First-principles data

Task: estimate the r²SCAN+rVV10 result for the (010) ordered Hf0.5Ti0.5Ni surface [P21/m] (slab thickness = 7.9 Å).
Answer: specific surface energy 2.55 J m-2